Computed values

Calculations on the reaction O-InMe2* + H2O2 → O-InMe(OMe)* + H2O (oxidant's insertion; following O-H* + InMe3 → O-InMe2* + CH4; the grafted In is bonded to one O and one OH of the surface) on α-cristobalite SiO$_{2}$(101) slab with 4.9 single Si–OH groups per square nanometer of surface (computational cell spanning 1.63 nm^2) with RPBE//r2SCAN+rVV10 (remark: not checked against measurements; a higher saddle may lie on the way; other bonds change too) yield an activation energy E$_{a}$ measured from the adsorbed state of 0.93 eV, a TS energy relative to isolated reactants of 0.60 eV and a reverse barrier from an intermediate of 4.16 eV.
With PBEsol ΔSCF on r2SCAN geometries, we obtain for the niobium-vacancy pair ($\mathrm{Nb_{Hf}}$–$\mathrm{V_{Hf}}$) in monoclinic HfO$_{2}$ (space group No. 14) (charge -3, atom: O with 2 Hf at 1.93 to 2.00 Å, 2.1 Å from the defect) (remark: such values missed their lab check) an O 1s core-level shift relative to the same site in the perfect crystal of -1.57 eV and an O 1s BE shift referenced to the mean over O sites in the pristine host of -1.80 eV.
With rev-vdW-DF2, we obtain for subsurface O interstitial in Si-terminated C49-TiSi$_{2}$(021) (axes a < c < b, 1.2 O atoms/nm², most stable site up to 2.37 Å deep) (remark: this method missed its lab check on pure metals; the real surface would probably be partly covered by its own adatoms; metastable, as a structure with a displaced host atom lies lower) an E$_{abs}$ (O reference: H$_{2}$O(g) − H$_{2}$(g), exothermic if < 0) of 0.86 eV and a ΔE relative to on-surface O of 2.22 eV.
Calculations on interstitial boron paired with off-centre substitutional fluorine on the molybdenum site in cubic Mo (space group No. 229) (supercell, N$_{sites}$ = 108) with r²SCAN yield a B–F separation in the most stable configuration found of 2.26 Å.
Calculations on outward B diffusion at CoSi$_{2}$(110) (Co/Si termination) (1.2 B atoms/nm², from the most stable subsurface site within 2.15 Å of the surface to the most stable surface site) with RPBE + harmonic transition-state theory on rescaled rev-vdW-DF2 geometries and vibrations (remark: not checked against measurements; a host atom moved far off its site) yield a log10 k (k in s⁻¹) at 200 °C of 9.5, a log10 k (k in s⁻¹) at 300 °C of 10.1 and a log10 k (k in s⁻¹) at 400 °C of 10.5.
With r2SCAN-D4//ωB97X-D3(BJ), we obtain for the gas-phase ligand exchange Co(tmeda)Cl2 + SiH(CH3)3 → CoH(tmeda)Cl + SiCl(CH3)3 (tmeda: tetramethylethylenediamine) (remark: not checked against measurements) an enthalpy change from reactants to products at 298 K of 63.6 kJ/mol.
Calculations on a boron-for-sulfur substitution in 1T-HfS$_{2}$ (space group No. 164) with r2SCAN+rVV10 yield a nearest-neighbour distance d$_{NN}$ of B (neighbour: Hf), charge -2 of 2.23 Å, an off-center displacement of B (charge state -2) of 0.25 Å, a nearest-neighbour distance d$_{NN}$ of B (neighbour: Hf), charge -3 of 2.20 Å and an off-center displacement of B (charge state -3) of 0.25 Å.
With harmonic transition-state theory on rev-vdW-DF2, we obtain for the reaction HF* → F* + H* on Ru/Si-terminated CsCl-type RuSi(110) precovered with 10.3 F per nm² (periodic surface cell of 0.97 square nanometres) (remark: this method missed its lab check on clean surfaces' barriers; the surface itself rearranges; the layer rearranges into a lower form than its reference; the layer has a lower arrangement that the search missed; the barrier may be too high, as the path starts above the reactants' lowest state; counts from the reactant's rearranged layer; the top may be too high, as its layer is in a higher form than the reactant's; the search may have missed a lower arrangement of the layer; may include a further rebuilding of the surface; the layer is metastable; a lower path, on which other bonds change too, may exist) a log10(k$_{f}$/s⁻¹) at 200 °C of -5.1, a log10(k$_{f}$/s⁻¹) at 300 °C of -2.0 and a log10(k$_{f}$/s⁻¹) at 400 °C of 0.2.
Calculations on CH$_{3}$C(CH$_{2}$)NH$_{2}$ on Al/Cu-terminated θ-CuAl$_{2}$(101) with r2SCAN+rVV10//rev-vdW-DF2 (remark: the same calculation in rev-vdW-DF2 missed its lab check on binding energies) yield a ΔG$_{ads}$ (harmonic approximation, 200 °C, 10 Pa) of 0.07 eV, a ΔG$_{ads}$ (harmonic approximation, 300 °C, 10 Pa) of 0.32 eV and a ΔG$_{ads}$ (harmonic approximation, 400 °C, 10 Pa) of 0.57 eV.
Calculations on phosphorus in an interstitial position in ceria (CeO$_{2}$) with HSE (remark: a lower state may be missing; an unsure finite-size correction; this method missed its lab check on levels) yield a zero-phonon line (ZPL) for hole capture at q = +4 of 2.61 eV, a reorganization energy for hole capture by the q = +4 defect of 1.07 eV, an avg. phonon energy (h⁺ capture at q = +4) of 64 meV, a lower bound on the Huang–Rhys factor S for hole capture in charge state +4 of 16.7, a classical barrier height E$_{b}$ for nonradiative h⁺ capture at q = +4 of 0.55 eV and a luminescence peak if a centre of charge +4 captures a hole radiatively of 1.54 eV.
With RPBE on rescaled r2SCAN geometries, we obtain for a freestanding 0.98-nm-thick (0001)-oriented thin film of trigonal Ta$_{2}$N (space group No. 164) (6 atomic layers thick, terminated on each side by Ta 1.26 Å above the next N plane before relaxation, current in the [11$\bar{2}$0] direction at 300 K) (remark: not checked against measurements) a width-normalized ballistic conductance of 7.64 G₀/nm, a ballistic electrical conductance divided by cross-section area of 0.599 ×10¹⁵ S/m², a ballistic G/A as a fraction of the bulk value of 0.882 and a ratio of electrical conductivity to that of the bulk for a common constant relaxation time of 0.707.
With r²SCAN, we obtain for the germanium-tellurium pair ($\mathrm{Ge_{Si}}$–$\mathrm{Te_{Si}}$) in Si (defect charge of 0) (remark: such values missed their lab check; one k-point can split like atoms by about 0.3 eV; the frozen core may make Si's shifts 10 to 20% too large) an initial-state Si 2p core-level binding energy shift relative to the pristine crystal for an atom 2.9 Å from the defect center of 0.20 eV, an initial-state Si 2p core-level binding-energy shift relative to the perfect crystal, averaged over 2 atoms 3.0 Å from the defect center of 0.19 eV, an initial-state Si 2p core-level binding energy shift relative to the pristine crystal for an atom 3.3 Å from the defect center of 0.65 eV, an initial-state Si 2p core-level binding-energy shift relative to the perfect crystal, averaged over 2 atoms 3.4 Å from the defect center of 0.49 eV, an initial-state Si 2p core-level binding-energy shift relative to the perfect crystal, averaged over 3 atoms 4.0 Å from the defect center of 0.09 eV and an initial-state Si 2p core-level binding-energy shift relative to the perfect crystal, averaged over 4 atoms 4.1 Å from the defect center of 0.16 eV.
Calculations on N-covered Nb(110) at a coverage of 6.5 N atoms/nm², starting from the clean surface (in-plane supercell area: 0.92 nm2) with r2SCAN+rVV10 (remark: a rebuilt layer, which a real surface needn't reach) yield a mean Bader charge before modification of surface Nb bonded to 2 N of the added atoms of -0.10 e, a mean Bader charge of surface Nb bonded to 2 added N, after modification of 0.69 e, a mean d(Nb–Nb) of intact back bonds, pre-modification, surface Nb receiving 2 added N of 2.826 Å and an average backbond length to Nb after the modification for surface Nb bound to 2 of the added N (intact backbonds only) of 2.884 Å.
Calculations on Si-site Cr impurity at the Lomer edge dislocation with C core in cubic SiC (space group No. 216) (Burgers vector 1/2⟨110⟩, line along ⟨110⟩, glide plane (001), core structure: 5/7 ring, one defect per 12.3 Å of line) with HSE06 on r2SCAN geometries (remark: not checked against measurements; the crystal between the cell's cores is strongly sheared) yield a stable q (core site, E$_{F}$ − E$_{V}$ = E$_{g}$/2) of 0.00 e, a lowest-formation-energy charge state in the bulk crystal, E$_{F}$ at midgap of 0.00 e, a (0/-1) transition level above the bulk valence band maximum for the defect at the dislocation core of 1.36 eV and an ε(+1/0) − E$_{VBM}$ in the bulk of 0.12 eV.
Calculations on vacancy-mediated migration of copper in cubic AlRh (space group No. 221) (Rh-site substitutional–vacancy pair, vacancy also on the Rh site) with RPBE on r2SCAN geometries (remark: not checked against measurements; an upper bound; activation energies built on it missed their lab check) yield a migration energy for three-dimensional diffusion of 3.12 eV and an E$_{saddle}$,max (solute hops) − E$_{min}$ (solute–vacancy pair) of 2.11 eV.
With HSE, we obtain for Si on C's site near the interface of nitrided SiO2 on the polar faces of 4H-SiC (0.7 Å into the 4H-SiC from interface 1, the Si face, (0001), of 4H-SiC against nitrided SiO2, at a site bonded to 4 Si) (remark: one site in one model; includes a wider rearrangement of the stack; its rebonding leaves an atom further out short of a bond; not converged with the cell's size; this method missed its lab check) an effective correlation energy U_eff at charge state +3 of -1.05 eV.
With TASK, we obtain for In interstitial near the amorphous Al$_{2}$O$_{3}$/amorphous InGa$_{3}$Zn$_{2}$O$_{8}$ interface (4.9 Å inside a-Al$_{2}$O$_{3}$ from interface 2, O coordination number 5 (q = +3) and 2 (q = +1)) (remark: one site in one model; shallow levels aren't counted; includes a wider rearrangement of the stack; the defect moves or rebonds away from this site) a most stable defect charge state with the Fermi energy at the amorphous InGa$_{3}$Zn$_{2}$O$_{8}$ valence-band edge of 3 e and a stable charge state with the Fermi level at the conduction band minimum of a-InGa$_{3}$Zn$_{2}$O$_{8}$ of 1 e.
With r²SCAN, we obtain for an O atom (bonded to 3 In; 3.53 Å from the defect) at an O vacancy holding one H (charge -1; as H on metal; the missing O was bonded to 4 In; nearest metals In at 1.9 Å, In at 2.0 Å, In at 2.3 Å, In at 2.9 Å and Zn at 3.7 Å) in amorphous indium-zinc oxide (5:1 In:Zn) (remark: not checked against measurements; a learned potential made the glass; it may ionize in a larger cell; metals trap two of the electrons, and in HSE06 such forms are almost never as stable as charge +1; without the cell's charged background, about 0.2 eV higher per unit of positive charge; with the core hole its sign may differ) an initial-state O 1s core-level binding energy shift relative to the O average in the defect-free film of -0.28 eV and an initial-state chemical shift of the O 1s XPS binding energy from the same atom's defect-free value of -0.15 eV.
Calculations on wurtzite Al0.75Sc0.25N with Si on 8.33% of the cation sites and C on 8.33% of the anion sites (stress-free, one quasi-random Al32Sc12Si4C4N44 cell, lowest unconstrained path found for polarization reversal in 48 formula units) with r²SCAN (remark: not checked against measurements) yield a polarization switching barrier of 83.1 meV per formula unit.
With r2SCAN ΔSCF, we obtain for an In atom (with a share of the trapped electrons; neighbours O at 2.09, 2.11, 2.16 and 2.56 Å; nearest metal In at 2.79 Å; 4.7 Å from the defect) at interstitial H (charge -1; as a hydroxyl; nearest metals Ga at 2.6 Å, In at 2.7 Å, In at 2.9 Å, In at 2.9 Å and Ga at 2.9 Å) in amorphous indium-gallium oxide (1:1 In:Ga) (remark: not checked against measurements; a learned potential made the glass; metals trap two of the electrons, and in HSE06 such forms are almost never as stable as charge +1; without the cell's charged background, about 0.2 eV higher per unit of positive charge) an In 3d BE shift vs. mean In BE of the defect-free film of -0.30 eV.
Calculations on an O atom (bonded to 1 Ga and 3 Zn; to 1 Ga and 2 Zn without the defect; 2.88 Å from the defect) at an O vacancy with one H 2.8 Å away (charge -1; as H on metal; the missing O was bonded to 2 In, 1 Ga and 1 Zn; the metals nearest to the vacant site are In at 1.5 Å, In at 2.1 Å, Zn at 2.2 Å, Ga at 2.2 Å and Ga at 3.4 Å) in amorphous indium gallium zinc oxide with an atomic ratio of In:Ga:Zn = 3:1:2 with HSE06 on r2SCAN geometries (remark: such values missed their lab check; a learned potential made the glass; metals trap two of the electrons, and in HSE06 such forms are almost never as stable as charge +1) yield a ¹⁷O quadrupolar coupling constant C_Q of -3.76 MHz.
Calculations on dissociation of Zn(Me-amd)(C$_{2}$H$_{5}$)* into Zn(C$_{2}$H$_{5}$)* and Me-amd* on Co(0001) (Me-amd: N,N'-dimethylacetamidinate) with r2SCAN+rVV10//rev-vdW-DF2 (remark: the same calculation in rev-vdW-DF2 missed its lab check; no saddle, as the path falls straight to the products; a reactant or product has no intact minimum) yield an apparent activation energy along the proposed path, relative to the reactant in the gas phase of -2.44 eV.
Calculations on F-covered W(100) at a coverage of 2.5 F atoms/nm², starting from the clean surface (in-plane supercell area: 0.80 nm2) with r2SCAN+rVV10 (remark: from a provisional projection; r2SCAN+rVV10's magnetism here may be an artefact) yield an average ICOHP of the F-W bonds for added F coordinated to 1 W of -6.01 eV and an ICOBI-derived mean bond order of F–W bonds formed by added F having 1 W in the first coordination shell of 0.67.
With optB86b-vdW on r2SCAN geometries, we obtain for a rhenium-for-aluminum substitution in cubic AlRu (space group No. 221) (chemical potentials bounded by the elemental phases or spontaneous vacancy formation, competing compounds not considered) (remark: not checked against measurements) a solution energy of Re under Ru-rich conditions, relative to bulk Re of -0.23 eV and a solution energy of Re under Al-rich conditions, relative to bulk Re of 1.02 eV.
Calculations on Rh interstitial in a-La$_{2}$Si$_{2}$O$_{7}$ (charge q = 0, average of all cells) with PBEsol on r2SCAN geometries (remark: not checked against measurements; a learned potential made the glass) yield an activation barrier for moving 10 Å from the ground-state site of 1.70 eV.
With r²SCAN, we obtain for a freestanding 1.86-nm-thick (110)-oriented thin film of cubic CoSi (space group No. 198) (36 atomic planes, top and bottom surfaces Si-terminated, each truncated 0.58 Å outside the adjacent Co/Si plane, at 300 K with current in the [001] direction, site-projected within atomic spheres) (remark: magnetic here, unlike the bulk, perhaps spuriously; functionals differ widely on its moments) a ballistic conductance projected onto layer 19 from the top (Si), normalised to the total of 0.1 %, a ballistic conductance projected onto layer 20 from the top (Co + Si), normalized to the total of 2.7 %, a ballistic conductance projected onto layer 21 from the top (Co), normalised to the total of 2.4 %, a ballistic conductance projected onto layer 22 from the top (Co), normalised to the total of 2.3 %, a ballistic conductance projected onto layer 23 from the top (Co + Si), normalized to the total of 2.8 % and a ballistic conductance projected onto layer 24 from the top (Si), normalised to the total of 0.2 %.
With r2SCAN ΔSCF on r2SCAN+rVV10 geometries, we obtain for a surface O atom (bonded to Zn, and to Mo of the adsorbate; 0.9 Å above the adsorbate-free surface's top heavy atom) beside intact adsorbed MoF6 on fluorinated w-ZnO(10$\bar{1}$0), 11.9 F nm⁻² (at a coverage of 0.75/nm²) (remark: its lab check passed, but had no case like this; the surface is metastable, as it has a lower form; partly dissociated, with a bond stretched by over 18%; at best metastable, as a reacted form is lower; a bond of the surface opens; less sure, as electrons probably drifted into a level that the hole pulls down) an O 1s core ionization energy (relative to the vacuum level of the surface with no adsorbate, calibrated using one experimental peak) of 538.52 eV, an O 1s chemical shift referenced to the substrate's own O 1s line of 1.35 eV and an O 1s core-level shift from the substrate line (final-state part only) of 0.16 eV.
With HSE06 on r2SCAN+rVV10 geometries, we obtain for Sc,V-codoped polar orthorhombic HfO$_{2}$ (Pca2₁) with 3.12% Sc and 3.12% V on the cation sites (fully relaxed Hf$_{30}$ScVO$_{64}$ supercell, one special quasi-random structure) (remark: not checked against measurements) a calculated band gap E$_{g}$ (counting any defect levels) of 3.0 eV.
Calculations on the aqueous cleavage of the W-O bond of WO2(OH)-OWO2OH (a cluster model of WO3) by OH⁻ (6 further explicit waters, etchant at 1 mol/L, hydrolysis) with r2SCAN-D4/SMD//B3LYP-D4 (remark: this method missed its lab check; the change with temperature is unreliable; the metal has fewer neighbors than in many solids, so may react far more easily than its film; the metal may hold too few waters; ωB97M-V's barriers on metals are below measured ones; forms with a further bridge, which can be much lower, were left out) yield a log10 of the per-bond transition state theory rate in s⁻¹ at 80 °C in 1 M etchant of 7.2.
Calculations on the reaction F* + H* → HF(g) (recombinative desorption) at two bonded surface atoms (Ge-F and Ge-H) on otherwise H-covered Ge(110) (1.36 nm² cell) with HSE06-D3(BJ)//r2SCAN+rVV10 with a ωB97M-V cluster correction (remark: r2SCAN+rVV10 missed its lab check on barriers) yield an E$_{a}$ of 2.28 eV and an E$_{b}$,rev referenced to the adsorbed products of 0.84 eV.
Calculations on InGaZnO4 (R3m) with La on 11.1% of the Zn sites (1.4×10²¹ cm⁻³) (crystal with Ga and Zn in separate layers, periodic array of neutral dopants, at the undoped r2SCAN lattice, no spin-orbit coupling) with r²SCAN (remark: the same calculation in HSE06 missed its lab check) yield a calculated doping-induced band gap change between the host-like band edges of 0.218 eV.
Calculations on the zirconium-vacancy pair ($\mathrm{Zr_{Al}}$–$\mathrm{V_{Al}}$) in AlN (charge -2, atom: N with 3 Al at 1.78 to 1.80 Å, 2.1 Å from the defect) with r2SCAN ΔSCF (remark: such values missed their lab check) yield an E$_{B}$(N 1s) − E$_{B}$(N 1s, perfect crystal) of -2.66 eV, an initial-state contribution to the N 1s core-level shift relative to the perfect crystal of -2.57 eV and a ΔE$_{B}$(N 1s) due to final-state effects (vs. the pristine host) of -0.09 eV.